BaIrPtSe$_6$ (#149) was studied in DFT (PBEsol), where its heat of formation equals -0.44 eV/atom.

V$_6$Pt$_7$ (#166) was studied in OFR2 (remark: doubtful: it includes the strain energy of another functional's geometry), where its heat of formation equals -0.23 eV/atom.

In$_3$Al$_2$As$_3$Sb$_2$ (#44) was studied in DFT (PBEsol), where its heat of formation equals -0.18 eV/atom.

Within hybrid DFT (HSE06), Sc$_2$Fe$_2$Al (#71) (remark: doubtful) is found to have a heat of formation of -0.11 eV/atom.

Within SevenNet-l3i5 (machine-learned potential), Co$_6$BSnPb (#129) is found to have a heat of formation of -0.04 eV/atom.

Within rSCAN, Ni$_3$Au$_3$Sn$_2$ (#6) (remark: doubtful: it includes the strain energy of another functional's geometry) is found to have a heat of formation of 0.01 eV/atom.

Ta$_6$PtAl$_2$ (#189) was studied in MACE-MPA-0 (machine-learned potential), where its heat of formation equals -0.19 eV/atom.

LiZrPdAl (#215) was studied in DFT (PBEsol), where its heat of formation equals -0.51 eV/atom.

Within MS1, Gd$_4$MnFe$_3$Si$_4$ (#121) (remark: doubtful: it includes the strain energy of another functional's geometry) is found to have a heat of formation of -0.47 eV/atom.

Within hybrid DFT (HSE06), ZrV$_2$N (#129) is found to have a heat of formation of -0.96 eV/atom.

BaSc$_2$SnO$_6$ (#123) was studied in MS-PBEl, where its heat of formation equals -2.27 eV/atom.

Within DFT (PBEsol), Ge$_4$Si$_3$ (#160) is found to have a heat of formation of 0.02 eV/atom.

Mg$_2$Zn$_2$SSe$_2$Te (#38) was studied in MACE-MPA-0 (machine-learned potential), where its heat of formation equals -0.89 eV/atom.

Ag$_3$PSe$_4$ (#215) was studied in PET-MAD-S 1.6 (machine-learned potential), where its heat of formation equals -0.11 eV/atom.

Y$_4$Bi$_2$Se$_9$ (#2) was studied in MACE-MPA-0+D3(BJ) (machine-learned potential), where its heat of formation equals -1.39 eV/atom.

Within WC, Rh$_3$Te$_2$ (#155) (remark: doubtful: it includes the strain energy of another functional's geometry) is found to have a heat of formation of -0.19 eV/atom.

Y$_4$SiO$_8$ (#12) was studied in DFT (LDA) (remark: doubtful: it includes the strain energy of another functional's geometry), where its heat of formation equals -3.58 eV/atom.

Hf$_2$PtS$_4$Se$_2$ (#8) was studied in rev-vdW-DF2, where its heat of formation equals -1.16 eV/atom.

HfZrMn$_3$Ge$_4$ (#42) was studied in DFT (r2SCAN) (remark: doubtful: it includes the strain energy of another functional's geometry), where its heat of formation equals -0.37 eV/atom.

Ca$_2$Pd$_2$Sn$_3$Pb (#8) was studied in DFT (LDA) (remark: doubtful: it includes the strain energy of another functional's geometry), where its heat of formation equals -0.68 eV/atom.

Within DFT (r2SCAN), Na$_2$O (#186) is found to have a heat of formation of -1.25 eV/atom. In experiments on Na2O (Fm-3m), the formation enthalpy is -414.22 kJ/mol (298.15 K).

Within DFT (r2SCAN), MgCdZnSe$_3$ (#186) is found to have a heat of formation of -1.00 eV/atom.

MgMoO$_4$ (#15) was studied in rVV10, where its heat of formation equals -2.45 eV/atom. As measured, MgMoO4 (C2/m) has a formation enthalpy of -329.9 kcal/mol (298 K).

Gd$_3$Co$_2$Zn (#123) was studied in PET-OMat-S (machine-learned potential), where its heat of formation equals -0.19 eV/atom.

Hf$_2$NiRh (#123) was studied in r²SCAN-L, where its heat of formation equals -0.61 eV/atom.

Within DFT (PBEsol), RbKAgSb (#187) is found to have a heat of formation of -0.27 eV/atom.

Within DFT (PBEsol), Pt5Ag4 (I4/m) is found to have a heat of formation of 0.02 eV/atom.

Within hybrid DFT (HSE06), HgGe$_2$SnTe$_4$ (#65) (remark: doubtful: it includes the strain energy of another functional's geometry) is found to have a heat of formation of -0.07 eV/atom.

Ca$_2$FeO$_3$Br (#129) was studied in DFT (r2SCAN) (remark: not the ground state; doubtful: it includes the strain energy of another functional's geometry), where its heat of formation equals -2.50 eV/atom.

Within hybrid DFT (HSE06), PbHgS$_2$ (#123) (remark: doubtful: it includes the strain energy of another functional's geometry) is found to have a heat of formation of 0.11 eV/atom.

Hf3Mo4N7 (C2/m) was studied in DFT (LDA) (remark: doubtful: it includes the strain energy of another functional's geometry), where its heat of formation equals -1.48 eV/atom.

C$_6$H$_5$ClN$_2$ (#2) was studied in DFT (LDA) (remark: doubtful: it includes the strain energy of another functional's geometry), where its heat of formation equals -0.13 eV/atom.